Calculated properties

HfIn3N4 (hafnium indium nitride) in Pm-3m, #221 by DFT-r2SCAN → density 9.415 g/cm^3, average distance from each atom to its closest neighbor 2.337 Å, lattice constant a 4.674 Å, average distance from Hf to its 6 nearest neighbors 2.337 Å, average distance from In to its 6 nearest neighbors 2.337 Å
IrBiP (iridium bismuth phosphide) in P21/c, #14 by DFT-r2SCAN → density 12.03 g/cm^3, average distance from each atom to its closest neighbor 2.452 Å, lattice constant a 6.417 Å, unit cell dimension b 6.308 Å, lattice constant c 6.389 Å, ∠(a, c) of the conventional cell 112.6 degrees
Ge3SnC4 in Pm, #6 by DFT-PBEsol → density 5.702 g/cm^3, average distance from each atom to its closest neighbor 1.817 Å, lattice constant a 4.798 Å, unit cell dimension b 2.887 Å, lattice constant c 8.106 Å, ∠(a, c) of the conventional cell 93.92 degrees
Pb3Hg2ZnS6 (lead mercury zinc sulfide) in P3m1, #156 by DFT-HSE06 → density 6.075 g/cm^3, average distance from each atom to its closest neighbor 2.590 Å, lattice constant a 4.130 Å, lattice constant c 23.70 Å, mean Pb-site bond distance (CN = 4) 2.866 Å
intermetallic BaInBi in P3m1, #156 by DFT-r2SCAN → density 6.713 g/cm^3, average distance from each atom to its closest neighbor 3.225 Å, lattice constant a 4.903 Å, lattice constant c 5.478 Å, mean Bi-site bond distance (CN = 3) 3.085 Å
intermetallic RuCuAl2 in Cmmm, #65 by DFT-r2SCAN → density 6.947 g/cm^3, average distance from each atom to its closest neighbor 2.561 Å, lattice constant a 5.746 Å, unit cell dimension b 11.98 Å, lattice constant c 3.037 Å, mean Cu-site bond distance (CN = 8) 2.580 Å
intermetallic MgRh2Zn in Fm-3m, #225 by DFT-r2SCAN → density 8.803 g/cm^3, average distance from each atom to its closest neighbor 2.626 Å, lattice constant a 6.064 Å, mean Zn-site bond distance (CN = 8) 2.626 Å
Pb4SSeTe2 in P3m1, #156 by DFT-r2SCAN → density 6.356 g/cm^3, average distance from each atom to its closest neighbor 2.983 Å, lattice constant a 5.325 Å, lattice constant c 12.71 Å, mean Pb-site bond distance (CN = 4) 3.064 Å